Computed values

| Compound | Symmetry | Case | Theory | Remark | Result |
|---|---|---|---|---|---|
| GB diffusion of As in the Σ5 (310)[001] symmetric tilt GB of fcc Rh | - | - | DFT-PBEsol | the same calculation in r2SCAN missed its lab check | migration barrier of the pair of substitutional As and a vacancy on Rh sites (along [001]) 1.25 eV; migration barrier of the pair of substitutional As and a vacancy on Rh sites (along [1-30]) 1.25 eV |
| amorphous InGaZnO4 surface with 6.9 OH groups per nm² | - | band of the Ga-O stretch of OH bonded to Ga (one mode per cell) at the reacting site before the step O-H* + O-Si(SiCl3)Cl2* → (O)2Si(SiCl3)Cl* + HCl (earlier: Si2Cl6 binds at O-H and loses Cl as HCl; SiCl3 = trichlorosilyl), 1.2 nm² cell | rev-vdW-DF2 | not checked against measurements; one small patch, and a learned potential made the glass | infrared intensity (per cell, field normal to the surface) 14 km/mol |
| amorphous indium gallium zinc oxide with an atomic ratio of In:Ga:Zn = 2:3:1 | - | Ga atom (bonded to 5 O; 3.05 Å from the defect) at an O vacancy (charge +2; the missing O was bonded to 1 In and 2 Ga; nearest metals Ga at 2.3 Å, Ga at 2.4 Å, In at 2.6 Å, Zn at 2.8 Å and Ga at 3.1 Å) | LAK on r2SCAN geometries | such values missed their lab check; a learned potential made the glass; includes a lasting rearrangement of the glass | quadrupole coupling C_Q of ⁷¹Ga 15.1 MHz |
| freestanding (100)-oriented Hf0.5Zr0.5O2 thin film 6 cation layers thick, cut from the ferroelectric orthorhombic Pca2_1 phase | - | polar axis c, Hf and Zr in alternate planes, 1×2 cell, bare, doped with 2 Lu for Hf and 1 O vacancy per 51 Å² cell, dopants in the second cation layer at the face with the lower vacuum level before doping | r2SCAN on r2SCAN+rVV10 geometries | the same calculation in r2SCAN+rVV10 missed its lab check; the doped film is only metastable; includes a rearrangement of a face with the dopants in the middle | segregation energy from the film's middle (negative if favorable) -0.070 eV per Lu |
| gaseous Si(OH)3(OEt) | - | name: ethoxytrihydroxysilane | G0W0@ωB97X-D3(BJ)//ωB97X-D3(BJ) | - | binding energy of occupied level 13 (counted from the highest, with levels of like energy grouped) 18.0 eV; binding energy of occupied level 14 (counted from the highest, with levels of like energy grouped) 19.4 eV |
| InMe3 adsorbed on bare tetragonal SrTiO3(001), TiO2-ended | - | coverage 0.83 per nm², reacted: split into InCH3 (on O) and 2 × CH3 (on Ti), 2 In-C bonds opened | rev-vdW-DF2//r2SCAN+rVV10 | not checked against measurements; the real surface's reconstruction is left out | reactive adsorption energy from the gas (negative if exothermic) -1.34 eV |
| Pd2Si | P-62m | He migration by the interstitial mechanism | PBEsol on rescaled r2SCAN geometries | not checked against measurements | migration barrier for diffusion in three dimensions (without zero-point energy) 1.92 eV; migration barrier for diffusion in three dimensions (with zero-point energy from r2SCAN) 1.92 eV |
| amorphous indium-gallium oxide (1:1 In:Ga) | - | O atom (bonded to 2 In and 1 Ga; 2.67 Å from the defect) at interstitial H (charge -1; as H on metal; nearest metals In at 1.8 Å, In at 2.2 Å, In at 2.5 Å, Ga at 3.0 Å and Ga at 3.2 Å) | DFT-r2SCAN | not checked against measurements; a learned potential made the glass; usually not the lowest form at this charge; without the cell's charged background, about 0.2 eV higher per unit of positive charge; with the core hole its sign may differ | initial-state O 1s binding-energy shift (relative to its element's mean in the defect-free film) -0.52 eV; initial-state O 1s binding-energy shift (relative to the same atom without the defect) -0.16 eV |
| HCHO on (CH3)3CN-precovered Mo(110) (2.9 (CH3)3CN/nm²) | - | 1.75 nm² cell | optB88-vdW//rev-vdW-DF2 | the same calculation in rev-vdW-DF2 missed its lab check on clean surfaces | adsorption energy (negative if bound) -2.12 eV |
| InAl3P4 | P-43m | Sb on Al's site, an ordered alloy, in the growth that favours it most, with chemical potentials relative to the elements of 0 eV for Sb and -1.49 eV for Al | r2SCAN with HSE06 band edges | not checked against measurements | formation energy with Fermi level at valence band top (charge +2) -0.69 eV; formation energy with Fermi level at valence band top (charge +1) 0.39 eV; formation energy with Fermi level at valence band top (charge 0) 1.94 eV; formation energy with Fermi level at valence band top (charge -1) 4.30 eV; formation energy with Fermi level in mid gap 1.59 eV |
| reaction Ir(acac)3(g) + 3 chd(g) → Ir(s) + 7/2 C6H6(g) + 6 CH3CHO(g) | - | acac: acetylacetonate, chd: 1,3-cyclohexadiene | ωB97M(2) with measured sublimation enthalpies | the same calculation in ωB97M-V missed its lab check | reaction enthalpy at 298 K 0.87 eV |
| h-BN | P63/mmc | Al on B's site next to B on N's site, at the measured lattice, charge 0, atom: N with 2 B at 1.42 to 1.43 Å and 1 Al at 1.80 Å, 1.8 Å from the defect | HSE06 ΔSCF on r2SCAN geometries | such values missed their lab check | core-level N 1s binding-energy shift (relative to the perfect crystal) -1.16 eV |
| amorphous In-Ga oxide (In:Ga = 1:2) | - | O atom (neighbours Ga at 1.88 Å (which has 5 O), In at 2.06 Å (6 O), In at 2.17 Å (6 O); 3.12 Å from the defect) at an O vacancy (charge 0; the missing O was bonded to 3 Ga; nearest metals Ga at 1.5 Å, Ga at 1.5 Å, Ga at 2.4 Å, Ga at 3.0 Å and Ga at 3.0 Å) | DFT-r2SCAN | not checked against measurements; a learned potential made the glass; with the core hole its sign may differ | initial-state O 1s binding-energy shift (relative to its element's mean in the defect-free film) -0.59 eV; initial-state O 1s binding-energy shift (relative to the same atom without the defect) -0.67 eV |
| a-Al2O3/β-Ga2O3(-201) | - | O atom (bonded to 2 Al at 1.85 to 1.93 Å and 2 Ga at 2.09 to 2.23 Å; 2.7 Å from the defect's centre; 1.2 Å into the amorphous Al2O3 from the interface) at interstitial H (charge +1; 0.1 Å into the amorphous Al2O3 from the interface) in a stack | PBEsol ΔSCF on HSE06 geometries | atoms' shifts narrowly missed their lab check; one small model of the interface; the glass has partly ordered | core-level O 1s binding-energy shift (relative to the same atom without the defect) 0.62 eV; initial-state part of the O 1s shift (relative to the same atom without the defect) 0.69 eV; final-state (screening) part of the O 1s shift (relative to the same atom without the defect) -0.07 eV |
| Ge(110), with one H on each top Ge atom | - | etch step (*Ge)(*GeH)2Ge(OH) + HF(g) → (*Ge)(*GeH)GeF(OH) + *GeH2 (HF breaking the Ge-Ge chain bond), 1.36 nm² cell | r2SCAN+rVV10 | - | change in the cell's outward dipole (at the transition state, from the surface before the step) -0.04 e Å; Hirshfeld charge of the reacting F atom (at the transition state) -0.24 e; Hirshfeld charge of the reacting H atom (at the transition state) 0.01 e; change in the cell's outward dipole (with the products adsorbed, from the surface before the step) 0.03 e Å |
| WO2Cl2* → WOCl2* + O* step on Si-terminated t-WSi2(112) at a CH3 precoverage of 4.8 nm⁻² | - | 1.24 nm² cell | harmonic transition-state theory on optB88-vdW//rev-vdW-DF2 | the same calculation in rev-vdW-DF2 missed its lab check on clean surfaces' barriers; the surface itself rearranges; the layer rearranges into a higher form than its reference, and a lower one may exist; the saddle has no imaginary mode on a rigid slab; may be too fast, as any rise to the separated fragments isn't counted | log10 of the forward rate constant in s⁻¹ (200 °C) 11.1; log10 of the forward rate constant in s⁻¹ (300 °C) 11.3; log10 of the forward rate constant in s⁻¹ (400 °C) 11.4 |
| AlSb | F-43m | interstitial H at the Al core of the 30° Shockley partial, Burgers vector 1/6⟨112⟩, line along ⟨110⟩, glide plane (111), core structure: glide set, with its core atoms paired along the line, one defect per 17.5 Å of line | DFT-r2SCAN | - | distance from H to its nearest atom (at the core, charge +1) 1.72 Å; Löwdin charge of H (at the core, charge +1) -0.21 e; distance of its best site from the core's centre (charge +1) 0.6 Å; excess Voronoi volume of its best site in the clean core (charge +1) -1.0 % |
| adsorbate-free GaSb(110) | - | etch step *Ga + *SbH2 + HBr(g) → *Ga-Br + SbH3(g) (HBr turning SbH2 into SbH3; once the site has reacted with 2 HBr), 1.58 nm² cell | HSE06-D3(BJ)//r2SCAN+rVV10 | not checked against measurements | adsorption energy before reaction (negative if bound) -0.61 eV; reaction energy (from the separated reactants to the separated products) 0.89 eV; reaction energy (from the separated reactants to the separated products, at the best site found) -0.19 eV; reaction energy (from the separated reactants to the adsorbed products, before desorption) -0.23 eV |
| amorphous gallium-zinc oxide (1:5 Ga:Zn) | - | O atom (neighbours Zn at 1.82 Å (which has 3 O), Zn at 2.00 Å (4 O), Zn at 2.06 Å (4 O), Zn at 2.16 Å (4 O); 2.46 Å from the defect) at an O vacancy (charge +2; the missing O was bonded to 4 Zn; nearest metals Zn at 2.1 Å, Zn at 2.3 Å, Zn at 2.3 Å, Zn at 2.4 Å and Zn at 2.9 Å), 1 eV broadening, energy scale calibrated to ZnO's measured peak | r2SCAN with a full core hole | such values missed their lab check; a learned potential made the glass | onset of the O K-edge absorption (where the cross-section reaches 0.25 Mb) 531.57 eV; centroid of the O K-edge absorption (over 528 to 548 eV) 538.66 eV; peak energy of the O K-edge absorption (1st of 5 peaks) 533.3 eV; peak energy of the O K-edge absorption (2nd of 5 peaks) 535.2 eV; peak energy of the O K-edge absorption (3rd of 5 peaks) 537.3 eV; peak energy of the O K-edge absorption (4th of 5 peaks) 542.0 eV |
| adsorbate-free (111) surface of CoSi2 with Si/Co/Si as its top three atomic layers | - | Ta atom (bonded to 5 F, and to Co and Si of the surface) of intact adsorbed TaF5, coverage 0.91 per nm² | r2SCAN ΔSCF on r2SCAN+rVV10 geometries | its lab check passed, but had no case like this; partly dissociated, with a bond stretched by over 18%; its calibration, in a metal, may not carry over; less sure for a transition metal in a compound | core-level Ta 4f7/2 binding energy (from the Fermi level, calibrated to one measured line) 25.60 eV |
| amorphous indium gallium zinc oxide with an atomic ratio of In:Ga:Zn = 1:1:4 | - | Zn atom (bonded to 4 O at 1.96 to 2.07 Å), defect-free, quenched sample 6 | HSE06 on r2SCAN geometries | such values missed their lab check; a learned potential made the glass | quadrupole coupling C_Q of ⁶⁷Zn 13.6 MHz |
| the reaction Ta(NH2)Br5* → TaBr5* + NH2* on N-terminated ε-TaN(10-11) | - | - | RPBE//rev-vdW-DF2 | the path may rise further; only an estimate, as no saddle converged; a reactant or product has no intact minimum; further bonds break past the saddle | activation barrier from the adsorbed reactant 0.62 eV |
| cubic TiC | No. 225 | I_i, most stable site, I takes a site of C and pushes that atom out, I next to 6 Ti and 13 C, host C displaced off the lattice sites | DFT-r2SCAN | - | shortest I-Ti distance 2.46 Å; shortest I-C distance 2.92 Å; distance of I from the nearest ideal C site (a vacated one) 0.08 Å |
| monoclinic HfO2 | No. 14 | nearest-neighbor Sn_Hf–Ti_Hf pair, charge -1, spin 1/2, about C1 symmetry, nucleus: Sn with 6 O at 2.02 to 2.20 Å, part of the defect, 3.18 Å from the atom with the most spin | DD-PBE0 on HSE06 geometries | the isotropic part lacks core polarization | isotropic ¹¹⁹Sn hyperfine coupling a -289 MHz; axial ¹¹⁹Sn hyperfine coupling b (A∥ = a + 2b) -1.69 MHz |
| cubic ZrC | No. 225 | Ta_i | optB86b-vdW on r2SCAN geometries | not checked against measurements | solution energy (against bulk Ta) 8.54 eV |
| gas-phase oxidative addition TaHCp2 + N2H4 → TaH(NH2)2Cp2 | - | - | ωB97X-D3(BJ) | - | Hirshfeld charge on the Ta in the first reactant 0.24 e; N-N distance (reacting bond in the second reactant) 1.42 Å; N-N Mayer bond order (reacting bond in the second reactant) 1.08; Hirshfeld charge on the N at the reaction site in the second reactant -0.23 e |
| freestanding (010)-oriented HfO2 thin film 6 cation layers thick, cut from the ferroelectric orthorhombic Pca2_1 phase | - | polar axis c, 2×1 cell, bare, doped with 1 Si for Hf per 53 Å² cell, dopants in the outermost cation layer at the face with the higher vacuum level before doping | r2SCAN+rVV10 | not checked against measurements | solution energy (taking up α-cristobalite and giving off monoclinic HfO2) -0.365 eV per Si; change on doping in the vacuum-level step (face with the higher vacuum level before doping minus face with the lower vacuum level before doping) -0.17 eV |
| amorphous indium gallium zinc oxide with an atomic ratio of In:Ga:Zn = 1:4:1 | - | In atom (bonded to 6 O; to 5 O without the defect; 2.58 Å from the defect) at interstitial H (charge -1; as a hydroxyl; nearest metals Ga at 2.4 Å, Ga at 2.4 Å, Ga at 2.5 Å, In at 2.6 Å and Ga at 2.8 Å) | DFT-r2SCAN | such values missed their lab check, which had only other elements; a learned potential made the glass; metals trap two of the electrons, and in HSE06 such forms are almost never as stable as charge +1; includes a lasting rearrangement of the glass | quadrupole coupling C_Q of ¹¹⁵In 184 MHz; field-gradient asymmetry η 0.47 |
| tetragonal (P42/nmc) Hf0.25Zr0.75O2 with Ca on 3.12% of the cation sites and compensating vacancies on 1.56% of the O sites | - | stress-free, one quasi-random Zr24Hf7CaO63 cell | r2SCAN+rVV10 | - | mean Bader charge of Zr 2.69 e |
| P substituting for Si at the coincidence interface of C54 TiSi2(001) with Ti-terminated TiN(111) | - | one solute atom per 1.38 nm², matched at 7:19 surface cells, rotated by 4.2°, TiN strained by -3.1% and -3.6%, with a the shortest axis and c the longest | DFT-PBEsol | not checked against measurements; an idealized interface, with no sites tried inside the TiN; the host has moments that may be an artifact; the interface was relaxed in a higher electronic state | segregation energy from a substitutional site in bulk TiSi2 (negative if bound) (most stable site) -0.53 eV |
| β-Si3N4(0001) with 6.0 NH2 and 6.0 NH per nm² | - | etch step (*N)2(*NH)Si(OCH3) + HCl(g) → (*N)2(*NH)SiCl + CH3OH(g) (HCl replacing OCH3), 1.50 nm² cell | r2SCAN+rVV10 | not checked against measurements; a proton is already shared or passed in the adsorbed state | adsorption energy before reaction (negative if bound) -1.09 eV |
| zincblende GaP | - | Te_P | DFT-HSE06 | this method missed its lab check | highest stable charge 1 e; lowest stable charge 0.00 e |